DFT results

With a learned potential, which relaxed it where DFT didn't, we obtain for MoHf4B2 [Cmmm] a volume after relaxation with a machine-learning potential only of 15.81 A^3/atom, a ΔEf (MLIP-only relaxation) of -0.410 eV atom⁻¹ and a ML-predicted energy above hull at the ML-relaxed geometry of 82 meV atom⁻¹.